{"formula": "In2O3 with an amorphous structure", "case": "O atom (bonded to 3 In at 2.02 to 2.15 Å), defect-free, melt-quenched sample 6", "xc": "DFT-r2SCAN", "remark": "such values missed their lab check; a learned potential made the glass", "quadrupole coupling C_Q of ¹⁷O [MHz]": 4.34, "field-gradient asymmetry η": 0.70}
{"formula": "Si dangling bond (backed by two Si and one O) with added O near the interface of HfO2/SiO2 on Si(001)", "case": "interface 4 (lower Si(001) face in contact with SiO2), 0.5 Å into the Si", "xc": "DFT-r2SCAN", "remark": "one site in one model; one charge is only metastable; a lower structure may be missing; the passivant also bonds to other atoms; includes a wider rearrangement of the stack; the same calculation in HSE06 missed its lab check", "transition level above valence band of Si (0/-1) [eV]": -0.34}
{"formula": "amorphous In-Ga oxide (In:Ga = 1:5)", "case": "O atom (bonded to 1 In and 2 Ga; 3.22 Å from the defect) at interstitial H (charge +1; as a hydroxyl; nearest metals Ga at 2.4 Å, In at 2.6 Å, Ga at 2.7 Å, Ga at 2.9 Å and Ga at 3.0 Å)", "xc": "LAK on r²SCAN geometries", "remark": "such values missed their lab check; a learned potential made the glass; the sign means little, as η is near 1", "quadrupole coupling C_Q of ¹⁷O [MHz]": 2.99}
{"formula": "gaseous PdI2", "case": "name: palladium diiodide", "xc": "binary-encounter-Bethe (BEB) theory on Hartree-Fock orbitals with an ωB97M-V threshold", "remark": "not checked against measurements", "total electron-impact ionization cross section at 10 eV [Å²]": 0.427}
{"formula": "clean Al0.25Ga0.75N(0001) with N adatoms", "case": "reaction 2 N (adatoms) → N2(g) (desorption of a group V dimer) at two adatoms in neighbouring hollows (bare N and bare N), not counting the cost of moving one adatom there from the 2×2 pattern, 1.04 nm² cell", "xc": "transition-state theory on rev-vdW-DF2//r²SCAN+rVV10", "remark": "not checked against measurements; a higher saddle may lie on the way; a spin crossing wasn't calculated; its electronic state is in doubt; one random arrangement of the alloy", "log10 of the rate constant of crossing the barrier in s⁻¹ (700 °C)": 2.0, "log10 of the rate constant of crossing the barrier in s⁻¹ (900 °C)": 4.0, "log10 of the rate constant of crossing the barrier in s⁻¹ (1100 °C)": 5.4}
{"formula": "clean (-111) face of HfO2 in the monoclinic phase", "case": "C atom (bonded to 3 H and Al, and to Hf of the surface) of intact adsorbed AlMe2(OiPr), areal coverage of 0.76 per square nanometer", "xc": "PBEsol ΔSCF on r²SCAN+rVV10 geometries", "remark": "not checked against measurements", "core-level C 1s binding-energy shift (relative to C bonded to 3 H and Al in gaseous AlMe2(OiPr)) [eV]": -0.81}
{"formula": "isolated Ag adatom at a close-packed step edge of V(110)", "xc": "transition-state theory on RPBE with PBEsol's prefactor", "remark": "the same calculation in r2SCAN+rVV10 missed its lab check on barriers; only a scale, as the barrier is under 3 kT", "rate per path of hopping along the step's foot (400 °C) [s⁻¹]": 1.1e+11}
{"formula": "monoclinic Ga2O3", "case": "(S_O + S_O) complex, charge state +1, total spin 1/2, O sites with CN = 3 (avg. O–Ga 1.91 Å) and CN = 3 (avg. 1.91 Å), point group ≈ Ci", "xc": "DD-PBE0 on HSE06 geometries", "remark": "this charge is never the stable one", "net spin on all the Ga atoms [electrons]": 0.10, "net spin on all the O atoms [electrons]": 0.15, "net spin on all the S atoms [electrons]": 0.74}
{"formula": "Zr3Al", "sg": "Pm-3m", "case": "randomly placed Zr vacancies, 5.8 per 100 lattice sites, or 8% of the Zr sites", "xc": "DFT-PBEsol", "root-mean-square displacement of the atoms from their lattice sites [Å]": 0.14, "largest principal strain against the perfect crystal at equal volume (in any cell, uncertain by up to 2 points) [%]": 1.1}
{"formula": "polar orthorhombic (Pca21) ZrO2 with La on 6.25% of the cation sites and compensating vacancies on 1.56% of the O sites", "case": "(001) film at +2% biaxial strain, one quasi-random Zr30La2O63 cell, uniform polarization reversal with oxygen crossing the cation planes, through Pbcm", "xc": "r²SCAN+rVV10", "remark": "this method missed its lab check; real films switch at far lower fields", "intrinsic coercive field from the path's steepest slope (forward) [MV/cm]": 13.9, "intrinsic coercive field from the path's steepest slope (backward) [MV/cm]": 13.5}
{"formula": "interstitial H near the HfO2–InP(001) interface (In-terminated InP)", "case": "1.3 Å into the InP from interface 2, the lower cation-terminated (001) face of InP against HfO2, bonded to 1 O at charge +1, bonded to 1 Hf + 1 In at charge -1, Fermi level at the VBM of InP, against H2 molecules", "xc": "DFT-r2SCAN", "remark": "one site in one model; its depth differs with its charge; not checked against measurements", "formation energy (charge +1) [eV]": -1.21, "formation energy (charge -1) [eV]": 2.12}
{"formula": "polar orthorhombic (Pca21) Hf0.5Zr0.5O2 with La on 6.25% of the cation sites and Ta on 6.25% of the cation sites", "case": "(001) film at 0% biaxial strain, one quasi-random Hf14Zr14La2Ta2O64 cell, uniform polarization reversal through the tetragonal structure", "xc": "DFT (LDA)", "remark": "not checked against measurements; probably an upper bound", "switching barrier [meV per formula unit]": 39.2}
{"formula": "Pca2₁ ZrO2 with Mg on 6.25% and W on 6.25% of the cation sites", "case": "stress-free, one Zr28Mg2W2O64 SQS, monodomain, 1 = long axis, 3 = polarization direction with fluorite as the nonpolar reference", "xc": "DFT-HSE06", "remark": "not checked against measurements", "piezoelectric constant d33 [pm/V]": -2.6, "piezoelectric constant d31 [pm/V]": -11.5, "piezoelectric constant d32 [pm/V]": -2.2, "piezoelectric constant d15 [pm/V]": -7.8, "piezoelectric constant d24 [pm/V]": 6.9, "piezoelectric constant d33,f of a clamped film (along c) [pm/V]": -5.16}
{"formula": "interstitial H in amorphous In-La oxide (In:La = 5:1)", "xc": "DFT-HSE06", "remark": "a learned potential made the glass; not checked against measurements; some of its traps are shallow in r2SCAN, and may ionise in a larger cell", "standard deviation over sites of the energy as a hydroxyl beside two trapped electrons less that as a hydride (charge -1) [eV]": 0.29}
{"formula": "a-Ta2O5 with OH coverage of 4.7 nm⁻²", "case": "C atom (bonded to 3 H and C) of intact adsorbed EtOH, areal coverage of 0.79 per square nanometer", "xc": "r²SCAN on r²SCAN+rVV10 geometries", "remark": "one small patch, and a learned potential made the glass; the surface is metastable, as it has a lower form", "Bader charge of C (ground state) [e]": 0.01, "Bader charge of C (with the core hole, counting its charge) [e]": -1.11, "adsorbate's gain of Bader electrons with the core hole (which overstates the charge transfer)": 0.09}
{"formula": "N substituting for O near the a-SiO2/a-InGaZnO4 interface", "case": "site with 1 Ga, 1 In and 1 Zn neighbors in amorphous InGaZnO4, 2.5 Å away from interface 1", "xc": "DFT-HSE06", "remark": "one site in one model", "net spin moment (charge state +1) [μB]": 0.00, "length of the N atom's shortest bond, to O (charge state +1) [Å]": 1.498, "intrinsic atomic orbital (IAO) charge of the N atom (charge state +1) [e]": -0.74}